Simulation summary

* the reaction Mo(acac)3(g) + 7/3 BH3(g) → Mo(s) + 7/3 BH2OC(CH3)(CHC(CH3)(O))(g) + 4/3 C2H4(g) + 2/3 CO2(g) + 5/6 H2(g), acac: acetylacetonate: ωB97M(2) with measured sublimation enthalpies (remark: the same calculation in ωB97M-V missed its lab check) reaction enthalpy at 298 K -2.91 eV